First-principles data

At the HSE06 on r2SCAN geometries level, a Ga atom (bonded to 5 O; to 6 O without the defect; 2.73 Å from the defect) at interstitial H (charge +1; as a hydroxyl; nearest metals Zn at 2.5 Å, Ga at 2.7 Å, In at 2.8 Å, Zn at 2.9 Å and Zn at 3.0 Å) in amorphous InGaZnO4 with a low mass density of 5.53 g cm⁻³ (remark: such values missed their lab check; a learned potential made the glass) shows a ⁷¹Ga QCC (C_Q) of -35.1 MHz. At the ωB97M-V//r2SCAN+rVV10 level, the reaction O-SiH3* + NH3 → O-SiH2(NH2)* + H2 (co-reactant's ligand exchange; following O-H* + SiH3(NiPr2) → O-SiH3* + HNiPr2; the grafted Si is bonded to one O of the surface) on α-cristobalite SiO2(101) with 4.9 single silanols per nm² (1.63 nm² cell) (remark: r2SCAN+rVV10 missed its lab check on barriers; a higher saddle may lie on the way) shows an activation barrier from the adsorbed state of 1.44 eV, an apparent activation energy (TS relative to the separated reactants) of 0.79 eV and a reverse barrier height with respect to the products in their adsorbed state of 1.71 eV.